Calculated properties

Formula & Case & Functional & Remark & Result \\
\hline
a-InGaZnO$_{4}$ (cooling rate 3 K/ps) & Zn atom (with a share of the trapped electrons; neighbours O at 1.97, 2.04 and 2.12 Å; nearest metal Ga at 2.55 Å; 1.8 Å from the defect) at an O vacancy (charge 0; the missing O was bonded to 2 Ga and 2 Zn; nearest metals Ga at 1.5 Å, Zn at 1.8 Å, Zn at 1.9 Å, Ga at 2.4 Å and Zn at 3.5 Å) & HSE06 ΔSCF on r2SCAN geometries & not checked against measurements; a learned potential made the glass & core-level Zn 2p binding-energy shift (relative to its element's mean in the defect-free film) 0.22 eV \\
TiN(111) capped by 1 ML O in the next-layer N positions, with one in three O bearing H & reaction O-H* + Si(nPr)(OMe)3 → O-Si(nPr)(OMe)2* + MeOH (Si(nPr)(OMe)3 = trimethoxy(propyl)silane), A = 0.93 nm² per cell & optB88-vdW//r2SCAN+rVV10 & r2SCAN+rVV10 missed its lab check on barriers; includes a surface proton's move & activation barrier (from the adsorbed state) 1.02 eV \\
clean AlN(000-1)-(2×2) with Al adatoms & reaction GaCH3(g) → GaCH3* (adsorption of a growth species), A = 1.00 nm² per surface cell & rev-vdW-DF2//r2SCAN+rVV10 & not checked against measurements & adsorption energy (negative if bound) -2.26 eV \\
In-Ga-Zn oxide (amorphous, 2:1:1 metal atomic ratio) & O atom (bonded to 2 In and 2 Ga; 3.42 Å from the defect) at interstitial H (charge -1; as a hydroxyl; nearest metals In at 2.8 Å, In at 2.8 Å, In at 2.9 Å, In at 3.0 Å and In at 3.1 Å) & HSE06 on r2SCAN geometries & such values missed their lab check; a learned potential made the glass; it may ionize in a larger cell; metals trap two of the electrons, and in HSE06 such forms are almost never as stable as charge +1; includes a lasting rearrangement of the glass & quadrupole coupling C_Q of ¹⁷O -2.84 MHz \\
amorphous Si$_{3}$N$_{4}$ surface with 4.3 NH$_{2}$ nm⁻² and 4.3 NH nm⁻² & reaction N-H* + RuO4 → N-RuO3(OH)*, A = 1.16 nm² per cell & HSE06-D3(BJ)//r2SCAN+rVV10 & not checked against measurements; its edge-sharing tetrahedra may be unusually reactive; one patch of a glass that a learned potential made; the slab has a lower form & reaction energy (from the separated reactants to the adsorbed products) 0.03 eV \\
tetragonal (P42/nmc) ZrO2 with Al on 6.25% of the cation sites and Ta on 6.25% of the cation sites & clamped to the polar phase's (001) plane at 0% biaxial strain, in its own lowest orientation, one quasi-random Zr28Al2Ta2O64 cell & r2SCAN & not checked against measurements; the tetragonal cell is distorted, and is tetragonal only on average & shortest edge of the pseudocubic cell 5.030 Å; middle edge of the pseudocubic cell 5.081 Å; longest edge of the pseudocubic cell 5.295 Å \\
gas-phase dissociation Ni(C2Me2)(CO)2 → Ni(C2Me2)(CO) + CO & C2Me2: 2-butyne & r2SCAN-D4//ωB97X-D3(BJ) & not checked against measurements & bond dissociation energy at 0 K 1.96 eV \\
a-InZnO (In:Zn = 2:1) & In atom (bonded to 6 O; 3.86 Å from the defect) at interstitial H (charge -1; as H on metal; nearest metals Zn at 1.6 Å, In at 2.1 Å, In at 3.1 Å, In at 3.6 Å and Zn at 3.6 Å) & r2SCAN & not checked against measurements; a learned potential made the glass; usually not the lowest form at this charge; without the cell's charged background, about 0.2 eV higher per unit of positive charge; with the core hole its sign may differ & initial-state In 1s binding-energy shift (relative to its element's mean in the defect-free film) -0.57 eV; initial-state In 1s binding-energy shift (relative to the same atom without the defect) -0.17 eV \\